Formula; Case; Functional; Remark; Result
aqueous Si-Ge scission with OH⁻ as the etching species (Si(GeH3)(OH)2-GeH3 cluster for SiGe); microsolvated by 3 extra waters, 1 mol/L etchant, associative route; DLPNO-CCSD(T)/CBS//B3LYP-D4 plus ωB97M-V/SMD solvation; "this method missed its lab check; in ωB97M-V/SMD it lies below a neighboring minimum, so is no barrier from that side"; G(TS2) − G(separated reactants) for the Si–Ge bond-breaking step at 25 °C -3.9 kJ/mol
aqueous cleavage of the Si-N bond of Si(OH)3-NHSiH3 (a cluster model of silicon nitride) by water (helped by acetic acid); microsolvated by 3 extra waters, 1 mol/L etchant, associative route; PBE0-D3(BJ)/SMD//B3LYP-D4; "this method missed its lab check; in ωB97M-V/SMD it lies below a neighboring minimum, so is no barrier from that side"; G_rel of the 2nd TS (H transfer, 25 °C, reference: reactants at infinite separation) 17.3 kJ/mol
breaking of the Si–Ge bond in the SiGe model compound SiH2(GeH3)-GeH3 by the HO2⁻ ion (its O–O bond remaining unbroken) under aqueous conditions; microsolvated by 3 extra waters, 1 mol/L etchant, associative route; PBE0-D3(BJ)/SMD//B3LYP-D4; "this method missed its lab check; no saddle was found, so a constrained structure stands in for it"; G(TS2) − G(separated reactants) for the Si–Ge bond-breaking step at 25 °C 48.2 kJ/mol
the aqueous cleavage of the Si-O bond of Si(OSiH3)(CH3)2-OSiH3 (a cluster model of a low-k organosilicate) by water; 3 further explicit waters, in pure water, associative path; ωB97M-V/SMD//B3LYP-D4; "this method missed its lab check; in ωB97M-V/SMD it lies below a neighboring minimum, so is no barrier from that side"; "G_rel of the 2nd TS (H transfer, 25 °C, reference: reactants at infinite separation) 115.0 kJ/mol; Gibbs free energy of the third transition state (Si–O cleavage with 2 H transfers) relative to the separated reactants at 25 °C 126.9 kJ/mol"